First-principles data

Compound, Space group, Case, Method, Remark, Result
excess Ga atom in non-crystalline TaB2, -, "relaxation started from the biggest holes in the network, averaged over sites", DFT-r2SCAN, "not checked against measurements; a learned potential made the glass; an estimate, as the glass settled further at some sites", solution energy (against bulk Ga) 1.42 eV
interstitial O near the interface of amorphous Al2O3 on amorphous InGa3Zn2O8, -, "3.6 Å into the amorphous Al2O3 from interface 1, bonded to 1 Al + 1 O at charge +1, bonded to 4 Al at charge -2", HISS, one site in one model; the same calculation in HSE06 missed its lab check, transition level above valence band of amorphous InGa3Zn2O8 (+1/0) 1.52 eV; transition level above valence band of amorphous InGa3Zn2O8 (0/-2) 2.73 eV
elementary step SiH3CH3* → CH3* + SiH3* on CoSi(100) (Co/Si termination) precovered with 3.4 CO per nm², -, surface cell area 1.17 nm², optB88-vdW//rev-vdW-DF2, the same calculation in rev-vdW-DF2 missed its lab check on clean surfaces' barriers; the clean surface was searched harder than the layer; the clean surface's value is doubtful, "energy of the transition state less that on the clean surface, both relative to the gas 0.01 eV"
the reaction MoO2I2* → MoO2I* + I* on Mo(110) precovered with 8.9 C per nm², -, 1.12 nm² cell, r2SCAN+rVV10//rev-vdW-DF2, "this method puts whole depositions too far uphill; the surface itself rearranges; the layer rearranges into a higher form than its reference, and a lower one may exist; it may split as it lands; the layer has a lower arrangement that the search missed; may include a further rebuilding of the surface", reaction energy (each species adsorbed separately) -0.13 eV
wurtzite ZnS with Ca on 25% of the cation sites, -, "stress-free, one quasi-random Zn36Ca12S48 cell", r2SCAN+rVV10, -, mean Bader charge of Zn 0.96 e; mean Bader charge of Ca 1.51 e; mean Bader charge of S -1.10 e
hafnium, "P6_3/mmc, no. 194", "boron interstitial, most favorable site, B 6-fold coordinated to Hf, μ_B referenced to B2H6 consumed and H2 formed", r2SCAN+rVV10 on rescaled r2SCAN geometries, the same calculation in r2SCAN missed its lab check on heats of solution, solution energy (without zero-point energy) -0.59 eV; solution energy (with zero-point energy from r2SCAN) -0.93 eV
Zn/Hf co-substituted wurtzite AlN with cation-site fractions of 8.33% Zn and 8.33% Hf, -, "(0001)-oriented film at 0% epitaxial strain, biaxial, one Al40Zn4Hf4N48 special quasirandom structure, uniform switching through the hexagonal layered (h-BN-type) phase", DFT-PBEsol, the same calculation in r2SCAN+rVV10 missed its lab check; real films switch at far lower fields, intrinsic coercive field from the path's steepest slope (forward) 28.2 MV/cm; intrinsic coercive field from the path's steepest slope (backward) 28.3 MV/cm
amorphous ternary oxide containing gallium and zinc in a mole ratio of 1 to 5, -, "O atom (bonded to 4 Zn; 3.71 Å from the defect) at interstitial H (charge +1; as a hydroxyl; nearest metals Zn at 2.5 Å, Zn at 2.6 Å, Zn at 2.6 Å, Zn at 2.7 Å and Zn at 2.7 Å)", DFT-r2SCAN, "not checked against measurements; a learned potential made the glass; includes a lasting rearrangement of the glass; without the cell's charged background, about 0.2 eV higher per unit of positive charge; with the core hole its sign may differ", initial-state O 1s binding-energy shift (relative to its element's mean in the defect-free film) -0.06 eV; initial-state O 1s binding-energy shift (relative to the same atom without the defect) 0.21 eV
"fluorinated bixbyite In2O3(111), with 10.1 F per nm²", -, "etch step *InF3 + *O + HF(g) + H2O(g) → *InF3-F + *O-H + H2O(g) (HF splitting its H-F bond over InF3 and O, with H2O as the proton's relay), at a site with one In that starts bonded to O at 2.09, O at 2.17, O at 2.29, F at 2.11, F at 2.16 and F at 2.24 Å, 1.78 nm² cell", r2SCAN+rVV10, "not checked against measurements; a higher saddle may lie on the way; a lower path may exist; a surface atom is also pulled from its site; the surface has many forms, and lower ones may exist", "activation barrier (from the adsorbed state) 1.30 eV; transition-state energy (relative to the separated reactants) -0.67 eV; reverse barrier (from the adsorbed products) 0.74 eV; overall barrier (largest rise from any state to a later one, desorption included) 1.65 eV"
amorphous In-Ga-Zn oxide (In:Ga:Zn = 1:2:1), -, "Zn atom (bonded to 4 O; 2.90 Å from the defect) at interstitial H (charge +1; as a hydroxyl; nearest metals Zn at 2.4 Å, Ga at 2.5 Å, In at 2.7 Å, Zn at 2.8 Å and Zn at 2.9 Å)", DFT-r2SCAN, "not checked against measurements; a learned potential made the glass; without the cell's charged background, about 0.2 eV higher per unit of positive charge; with the core hole its sign may differ", initial-state Zn 1s binding-energy shift (relative to its element's mean in the defect-free film) 0.27 eV; initial-state Zn 1s binding-energy shift (relative to the same atom without the defect) -0.04 eV
amorphous Ta2O5 with a surface OH density of 4.7 nm⁻², -, "Cl atom (in ClH2Si; bonded to Si; accepting an H bond from O) of reacted SiH2Cl2 (split into ClH2Si (on O) and Cl (on Ta)), areal coverage of 0.79 per square nanometer", r2SCAN ΔSCF on r2SCAN+rVV10 geometries, "its lab check passed, but had no case like this; one small patch, and a learned potential made the glass; the surface is metastable, as it has a lower form; other products may be lower", "core-level Cl 2p3/2 binding energy (from the vacuum level of the adsorbate-free surface, calibrated to one measured line) 204.71 eV"
"MoO2Br2* → MoOBr2* + O* on Cl-precovered, Si-terminated tetragonal MoSi2(112) (8.1 Cl/nm²)", -, surface cell area 1.24 nm², rev-vdW-DF2, "the layer has a lower arrangement that the search missed; the surface itself rearranges; the layer rearranges into a higher form than its reference, and a lower one may exist; may include a further rebuilding of the surface", Mo-O distance in the transition state (breaking bond) 2.35 Å; magnitude of the transition state's imaginary frequency (rigid slab) 29 cm-1; net Bader charge on the adsorbate in the transition state -2.82 e; zero-point correction to the forward barrier 0.01 eV